Simulation summary

Formula  Symmetry  System  Theory  Result
ZrSiO4  I41/amd  vanadium (V, which isn't a vacancy) on Zr's site  HSE06  r_min(V–O), charge state q = -2 2.14 Å; off-center displacement of V (charge state -2) 0.32 Å
Pb2ZrTiO6  R3m  vanadium (V, which isn't a vacancy) on Pb's site, on the 3a site with 9 O neighbours at a mean 2.77 Å  HSE06  r_min(V–O), charge state q = +3 1.55 Å; off-center displacement of V (charge state +3) 1.10 Å; r_min(V–O), charge state q = +1 1.94 Å; off-center displacement of V (charge state +1) 0.87 Å; r_min(V–O), charge state q = 0 2.01 Å; off-center displacement of V (charge state 0) 0.75 Å